Computed values

Compound  Space group  Case  Theory  Remark  Result
CsTlIn2ICl3  Pm  on the lattice of RbTlIn2ICl3  PBEsol  -  calculated Eg (direct) 2.037 eV
Sc₃InAl₂N₆  Amm2  uniaxial strain ε = -1.2% along [010]  PET-OMAD-S (machine-learned potential)  -  strain energy 1.350 meV/atom; σ (uniaxial, tension positive) -3.583 GPa
RuSe₄  C2/m  -  PET-OMat-S (machine-learned potential)  -  V/N 21 Å^3/atom
YAgCuPb  F-43m  -  r2SCAN  -  lattice parameter a 6.924 angstrom; volumetric mass density 9.354 g/cm^3; avg. NN distance rNN 2.998 angstrom
BaNiGa2  Cmcm  +2.25% shear strain between [001] and [010]  PBEsol  -  DOS near EF (about ±0.2 eV) 0.598 states/eV per atom; strain energy 0.777 meV/atom; σ_shear 0.529 GPa
Ba₂CaSe₂F₂  P-4m2  -  r2SCAN  doubtful  hole effective mass (harmonic mean over directions) 1.159 m₀
Cu₂V₂Se₃S₃  Pm  uniaxial strain ε = +1.5% along [001]  TM  -  DOS near EF (about ±0.2 eV) 0.578 states/eV per atom
Sr₂CuNiO₃Se  P4/nmm  -  HSE03  -  net spin moment 0.2 Bohr magnetons per atom